Simulation summary

We ran an independent-particle absorption spectrum with spin-orbit coupling (r2SCAN, with HSE06's shift) on ordered Cs0.5Rb0.5Br3 in I422, #97 (gap: HSE06, wavelength: 589, thickness: 500) and found that its theoretical SOC-included offset of the absorption edge above Eg is 0.00 eV, its real part of the complex refractive index at 589 nm including spin-orbit effects is 2.38 and its double refraction at a wavelength of 589 nm with spin-orbit effects included is 1.092.

We ran r2SCAN on Sn3Sb2Te3 in P4/mmm and found that its formation enthalpy is -0.14 eV per atom.

We ran HSE06 on Li2AgSb in F-43m, #216 and found that its theoretical Eg (direct) is 0.84 eV, its mass per unit volume is 5.59 g cm⁻³ and its decomposition energy (negative if stable) is -37 meV/atom.

When Hf2TcIr in P4/mmm, #123 is calculated with r2SCAN, the mass per unit volume is 15.60 g cm⁻³, the decomposition energy (negative if stable) is 45 meV/atom, the E_coh per atom is 7.41 eV per atom and the electronic DOS g(EF) is 0.32 per eV per atom.

When AlB2-type ThNi2 is calculated with r2SCAN, the formation enthalpy is -0.37 eV per atom.

When Sr3As12P2 in P21/c, #14 is calculated with r2SCAN+rVV10, the average volume per atom is 25.7 Å³/atom.

We ran r2SCAN on NaAu4InGa3 in C2, #5 and found that its total magnetic moment per atom is 0.00 μB per atom.

We ran HSE06+D3 on ZrSnSe3 in R3m, #160 and found that its total magnetic moment per atom is 0.00 μB per atom.